Calculated properties

cubic yttrium sesquioxide (space group Ia-3), Si_Y–N_O pair, charge +3, spin 1/2, on the Y site with 6 O at a mean 2.28 Å, about C1 symmetry, nucleus: Y with 6 O at 2.18 to 2.47 Å, 3.37 Å from the atom with the most spin by HSE (remark: the isotropic part lacks core polarization) => A_iso(⁸⁹Y) -5.92 MHz, Y-89 axial HFCC b (A∥ = a_iso + 2b) -0.86 MHz
elementary step H2* → 2H* on Ru(10-15) in the presence of 2.4 acac* per nm², 1.69 nm² cell, acac: acetylacetonate by optB88-vdW//rev-vdW-DF2 (remark: not checked against measurements; it may split as it lands) => reaction energy E_rxn, non-interacting separate adsorbates -0.53 eV
free monolayer of h-BN, recoil ejection of B from the surface, kick 50° from the outward normal at a random open azimuth to the B atom, which has 3 B-N bonds to the surface and is outermost, 4.06 nm² cell at 0 K by r2SCAN molecular dynamics (remark: it probably has to squeeze past another atom; from the kinematics of one elastic head-on hit from behind, so not a sputtering threshold) => lowest helium ion kinetic energy that can impart the threshold recoil 25.3 eV, lowest neon ion kinetic energy that can impart the threshold recoil 21.9 eV, lowest argon ion kinetic energy that can impart the threshold recoil 29.7 eV, lowest krypton ion kinetic energy that can impart the threshold recoil 49.2 eV, lowest xenon ion kinetic energy that can impart the threshold recoil 70.9 eV, min. e-beam energy for threshold recoil 90.2 keV
fluorinated (-111) facet of m-HfO2 (θ_F = 18.3 nm⁻²), Cl atom (bonded to Ti, and to Hf of the surface) of intact adsorbed TiCl4, coverage = 0.76/nm2 by HSE06 ΔSCF on r2SCAN+rVV10 geometries (remark: its lab check passed, but had no case like this; the surface is metastable, as it has a lower form; partly dissociated, with a bond stretched by over 18%; a bond of the surface opens) => EB(Cl 2p3/2) (adsorbate-free surface E_vac = 0, calibrated to one experimental line) 205.46 eV
V_Ga near the Al2SiO5/GaN(0001) interface, interface 2: N-polar GaN(000-1) against Al2SiO5, site 1.5 Å into GaN with 4 N neighbours by HSE (remark: one site in one model; the defect moves or rebonds away from this site; includes a wider rearrangement of the stack; not converged with the cell's size; this method missed its lab check) => +4/+3 CTL relative to the GaN VBM 0.55 eV, Ec − E(+4/+3), GaN 2.66 eV, (+4/+3) charge transition level above the a-Al2SiO5 VBM 1.50 eV, conduction band minimum of amorphous Al2SiO5 minus the (+4/+3) charge transition level 4.22 eV, +3/+2 CTL relative to the GaN VBM 1.37 eV, Ec − E(+3/+2), GaN 1.84 eV
cubic carbon (space group Fd-3m), Li_C defect, q = 0, S = 3/2, approximately C_3v symmetry by HSE (remark: such values missed their lab check; not corrected for spin contamination) => spin-spin contribution to the zero-field splitting D -413 MHz, magnitude of the transverse zero-field splitting from dipolar spin-spin coupling alone 0.00 MHz
NH2/NH-terminated β-Si3N4(0001) (6.0 NH2 nm⁻², 6.0 NH nm⁻²), band of the C-C stretch of CH bonded to two C and Ru (mixed with the bend of CH bonded to two C and Ru; the higher in wavenumber of 2 such; 2 modes per cell) at the reacting site after the step N-H* + RuCp2 → N-Ru(C5H5)* + CpH, simulation cell of 1.5 nm² by HSE06-D3(BJ) (remark: such values missed their lab check in r2SCAN+rVV10; the product may have lower forms) => intensity-weighted centroid of the harmonic frequencies 1403 cm-1
fcc Cu Σ7(321)[-111] symmetric tilt GB with Zn solute, solute in place of Cu, solute density per area 1.05 nm⁻² by r2SCAN + Landauer transport (remark: this method missed its lab check on pure metals' clean boundaries; may not be converged) => excess specific resistance relative to the clean boundary -0.011 fΩ m², resistance–area product (RA) 0.146 fΩ m², mean electron reflection probability 14.3 %, ballistic Landauer conductance per unit area 0.9811 ×10¹⁵ S/m²
α-quartz SiO2 (space group P3221), As on Si's site next to S on O's site, charge 0, spin 1/2, about C1 symmetry, nucleus: O with 1 Si at 1.63 Å and 1 As at 1.75 Å, 3.2 Å from the atom with the most spin by DD-PBE0 on HSE06 geometries => isotropic ¹⁷O hyperfine constant A_iso -22.7 MHz, ¹⁷O dipolar hyperfine coupling T (A∥ = a_iso + 2T) -4.87 MHz, eQV_zz/h at the ¹⁷O nucleus -7.71 MHz, Voronoi atomic spin population ρ 0.022 electrons
hydroxyl-terminated α-Al2O3(0001) (15.3 μ-OH/nm²), band of the rock of CH2 bonded to two C (mixed with the rock of CH3 bonded to C; one mode per cell) at the reacting site after the step O-H* + Ru(EtCp)2 → O-Ru(EtCp)* + EtCpH, simulation cell of 1.4 nm² by r2SCAN+rVV10 (remark: not checked against measurements; the product may have lower forms) => IR intensity per cell with the field normal to the surface 3.0 km/mol
reaction AlH3(N(CH3)3)* → AlH2(N(CH3)3)* + H* on Al/Sc-terminated Al3Sc(111) precovered with 3.4 N(CH3)2 per nm², A = 1.16 nm² by harmonic transition-state theory on r2SCAN+rVV10//rev-vdW-DF2 (remark: the same calculation in rev-vdW-DF2 missed its lab check on clean surfaces' barriers; the layer rearranges into a higher form than its reference, and a lower one may exist; may be too fast, as any rise to the separated fragments isn't counted) => log10 of the reactive uptake coefficient at 300 °C, excluding site blocking by the layer -0.4
GaN(0001) with 0.75 ML OH and 0.25 ML H2O together capping every top Ga atom, surface Ga atom (bonded to 3 N, and to 2 F of the adsorbate; 1.8 Å below the adsorbate-free surface's top heavy atom) beside reacted MoF6 (turned into F6MoO (with O from the slab, on Ga)), coverage = 0.95/nm2 by HSE06 ΔSCF on r2SCAN+rVV10 geometries (remark: its lab check passed, but had no case like this; the slab has an unscreened polarization field; the surface is metastable, as it has a lower form; the slab's own field lowers the top's lines by roughly 0.2 eV against the substrate's; its calibration, in a metal, may not carry over; other products may be lower) => EB(Ga 2p3/2) (adsorbate-free surface E_vac = 0, calibrated to one experimental line) 1122.86 eV
amorphous In-Ga-O with In:Ga = 2:1, Ga atom (with a share of the trapped electrons; neighbours O at 1.82, 1.95 and 2.02 Å; nearest metal Ga at 2.49 Å; 2.31 Å from the defect) at an O vacancy holding one H (charge -1; as H on metal; the missing O was bonded to 2 In and 2 Ga; nearest metals In at 1.9 Å, Ga at 2.1 Å, In at 2.2 Å, Ga at 2.3 Å and Ga at 3.4 Å) by LAK on r2SCAN geometries (remark: such values missed their lab check; a learned potential made the glass; it may ionize in a larger cell; metals trap two of the electrons, and in HSE06 such forms are almost never as stable as charge +1; includes a lasting rearrangement of the glass; the sign means little, as η is near 1) => ⁷¹Ga QCC (C_Q) 26.7 MHz, EFG tensor asymmetry 0.95
aluminium nitride, Sc_Al–Ca_Al pair, charge +1, spin 1, about Cs symmetry, nucleus: Al with 4 N at 1.86 to 1.90 Å, 1.9 Å from the atom with the most spin, mean of 2 alike by HSE (remark: the isotropic part lacks core polarization) => principal ²⁷Al hyperfine coupling of smallest magnitude -11.7 MHz, principal ²⁷Al hyperfine coupling of second-largest magnitude -13.0 MHz, principal ²⁷Al hyperfine coupling of largest magnitude -13.2 MHz
amorphous In-Zn-O with In:Zn = 1:1, O atom (neighbours Zn at 1.93 Å (which has 4 O), Zn at 1.95 Å (4 O), Zn at 1.98 Å (4 O), In at 2.29 Å (6 O)), quenched, defect-free, sample ID 5, 1 eV broadening applied, energy calibrant: measured ZnO peak by r2SCAN with a full core hole (remark: not checked against measurements; a learned potential made the glass) => cross section at the 1st of 4 maxima in the O K-edge NEXAFS spectrum 0.87 Mb, O K-edge XAS peak cross-section (peak 2 of 4) 1.03 Mb, O K-edge XAS peak height (absolute cross section, 3rd of 4 peaks) 0.60 Mb, photoabsorption cross-section σ at O K-edge peak 4 of 4 0.43 Mb
amorphous In-Ga-Zn oxide (In:Ga:Zn = 2:1:3), O atom (neighbours In at 2.13 Å (which has 5 O), In at 2.16 Å (5 O), In at 2.23 Å (6 O), In at 2.27 Å (6 O); 2.84 Å from the defect) at an O vacancy (charge 0; the missing O was bonded to 1 In, 1 Ga and 1 Zn; nearest metals Ga at 1.7 Å, Zn at 1.7 Å, In at 2.2 Å, In at 3.0 Å and Zn at 3.3 Å) by HSE06 ΔSCF on r2SCAN geometries (remark: not checked against measurements; a learned potential made the glass) => ΔEB(O 1s) with respect to the pristine-film O average 0.04 eV
the gas-phase protolysis Ta(NH2)2F3 + NH3 → Ta(NH2)3F2 + HF by transition-state theory with Eckart tunneling on CCSD(T)//ωB97X-D3(BJ) (remark: the same calculation in ωB97M-V missed its lab check on rates; its basis overbinds saddles with such heavy atoms, so the barrier is probably too low) => log10 of the high-pressure-limit rate constant (cm³ molecule⁻¹ s⁻¹) at 100 °C -22.6, log10 of the high-pressure-limit rate constant (cm³ molecule⁻¹ s⁻¹) at 200 °C -20.7, log10 of the high-pressure-limit rate constant (cm³ molecule⁻¹ s⁻¹) at 300 °C -19.5, log10 of the high-pressure-limit rate constant (cm³ molecule⁻¹ s⁻¹) at 400 °C -18.6
AlSb (F-43m) with Mg on 1.56% of the Al sites (2.7×10²⁰ cm⁻³), periodic array of neutral dopants, at the undoped r2SCAN+rVV10 lattice, no spin-orbit coupling by r²SCAN (remark: not checked against measurements) => position of the L conduction-band minimum relative to Ec before doping 0.229 eV, change from undoped to doped in the band-edge-referenced energy of the L conduction valley -0.001 eV, Γ-valley energy relative to the conduction band minimum in the undoped host 0.626 eV, Gamma-valley energy shift with respect to the CB edge due to doping -0.012 eV
gaseous VH, name: vanadium monohydride by G0W0@ωB97X-D3(BJ)//ωB97X-D3(BJ) (remark: not checked against measurements) => BE of occupied level 1 (levels counted from the highest, degeneracies grouped) 6.9 eV, BE of occupied level 2 (levels counted from the highest, degeneracies grouped) 8.1 eV, BE of occupied level 3 (levels counted from the highest, degeneracies grouped) 8.7 eV, BE of occupied level 4 (levels counted from the highest, degeneracies grouped) 9.3 eV, BE of occupied level 5 (levels counted from the highest, degeneracies grouped) 9.8 eV
hafnium zirconate (space group P2_1), K_Hf defect, alloy with an ordered atomic arrangement by DD-RSH-CAM (remark: this charge state isn't settled) => dNN(K–O) at q = +3 2.39 angstrom, magnitude of the K displacement from its lattice site for defect charge +3 0.60 angstrom
4H-SiC(11-20), clean before adsorbing 14.9 Cl nm⁻², removal of one surface atom as CCl4(g), cell area 1.07 nm² by HSE06//r2SCAN+rVV10 (remark: not checked against measurements; a rebuilt layer, which a real surface needn't reach; an upper bound) => energy of removal at the most favourable site found, using surface ligands where any are needed 6.22 eV
adsorbed Ir monomer on compressively strained Au(111) (1.5%, biaxial) by transition-state theory on r2SCAN+rVV10 (remark: not checked against measurements; functionals disagree on its spin) => site-to-site jump frequency per path along the easiest direction at 25 °C 5.6e+10 s⁻¹
polar o-Hf0.75Zr0.25O2 with 12.5% of the cations replaced by Ga and 3.12% of the O sites left vacant as compensation, fully relaxed, one Hf21Zr7Ga4O62 special quasirandom structure (SQS), single-domain, x_1 along the long axis and x_3 along P, with P referenced to fluorite by GGA-PBEsol (remark: not checked against measurements) => piezoelectric stress coefficient e33 -1.31 C/m², piezoelectric stress coefficient e31 -1.45 C/m², piezoelectric stress coefficient e32 -1.43 C/m², piezoelectric stress coefficient e15 -0.13 C/m², piezoelectric stress coefficient e24 0.61 C/m²
monoclinic indium gallium zinc oxide (space group P2/m), N_i defect, Ga and Zn ordered in rows, charge 0, spin 1/2, about Cs symmetry, nucleus: Zn with 4 O at 1.96 to 1.99 Å, 3.22 Å from the atom with the most spin, mean of 2 alike by DD-PBE0 on HSE06 geometries (remark: the isotropic part lacks core polarization) => isotropic hyperfine coupling constant of ⁶⁷Zn -0.49 MHz, Zn-67 anisotropic HFCC A_dip (A∥ = A_iso + 2A_dip) 0.15 MHz
gas-phase reaction InMe2Et → InMeEt + Me by a collision-limit estimate on r2SCAN-D4//PBE0-D3(BJ) (remark: not checked against measurements) => log10 of an upper bound on the high-pressure rate constant in s⁻¹ at 400 °C -0.9
amorphous Ga-Zn-O with Ga:Zn = 1:1, O atom (bonded to 4 Zn; 3.66 Å from the defect) at interstitial H (charge -1; as H on metal; nearest metals Ga at 1.6 Å, Zn at 2.2 Å, Ga at 2.5 Å, Zn at 2.9 Å and Zn at 3.0 Å) by LAK on r2SCAN geometries (remark: such values missed their lab check; a learned potential made the glass; usually not the lowest form at this charge) => NQCC C_Q for ¹⁷O 2.74 MHz
rocksalt CaO with 4 Ca replaced by Ba in a supercell of 16 formula units, one special quasirandom structure, stress-free by GGA-PBEsol (remark: not checked against measurements) => energy relative to 0.75 rock-salt CaO + 0.25 rock-salt BaO 171.7 meV per formula unit
amorphous In-Ga-Zn-O (In:Ga:Zn = 2:3:1), O atom (bonded to 1 In, 1 Ga and 1 Zn at 1.86 to 2.06 Å), non-defective cell, melt-quench realization 5 by LAK on r2SCAN geometries (remark: such values missed their lab check; a learned potential made the glass) => NQCC C_Q for ¹⁷O 4.29 MHz
otherwise clean GaP(110) surface, reaction PH3(g) + CH3* → PH2* + CH4(g) (exchange with a surface group; the molecule's H atom bonds to the surface group's C atom, and the rest of the molecule stays on the surface) at a surface Ga atom, a neighbouring P is H-terminated, 1.25 nm² supercell by r2SCAN+rVV10 (remark: not checked against measurements) => E_act (adsorbed reactants → TS) 1.13 eV, TS energy relative to isolated reactants 0.18 eV, ΔE‡_rev (adsorbed products → TS) 1.12 eV
rocksalt CaO with 2 Ca replaced by Sr in a supercell of 16 formula units, one quasi-random cell, stress-free, space group Fmmm by DFT-LDA (remark: not checked against measurements) => calculated VBM–CBM gap 3.35 eV
W/V(110) (single adatom) by r2SCAN+rVV10 (remark: this method missed its lab check on metal adatoms; the slab's magnetism may be an artefact) => energy change on adsorbing an isolated atom on the surface (negative if bound) -6.139 eV
bilayer of HfSSe (S-Hf-Se from the bottom) on GaSe midway between AbbA BaC and AbbA CbA stacking, site order bottom to top, uppercase = anion, coherently strained layers by rev-vdW-DF2 (remark: not checked against measurements; sensitive to the choice of valence shells) => energy with respect to the AbbA BaC stacking configuration 6.80 meV per unit cell, van der Waals gap (distance between facing atomic planes) 3.226 angstrom